formula & case & method & remark & result \\
\hline
free-standing (001) slab of tetragonal (P42/nmc) HfO2 with 8 cation layers & indexed with a = 3.6 Å, b = 3.6 Å, c = 5.2 Å, no adsorbates & HSE06 on r2SCAN+rVV10 geometries & not checked against measurements & surface energy per unit area (mean of both faces) 1.33 J/m2; total energy relative to the bulk m-phase (P21/c) 418.9 meV per cation; energy of the uncleaved crystal above the bulk monoclinic phase (space group P21/c) 154.7 meV per cation; unsigned vacuum potential jump ΔV_vac between opposite faces 0.00 eV \\
free-standing (111) slab of monoclinic (P21/c) ZrO2 with 6 cation layers & bare surfaces & r2SCAN on r2SCAN+rVV10 geometries & not checked against measurements & surface energy per unit area (mean of both faces) 1.34 J/m2; total energy relative to the bulk m-phase (P21/c) 344.7 meV per cation; unsigned vacuum potential jump ΔV_vac between opposite faces 0.00 eV \\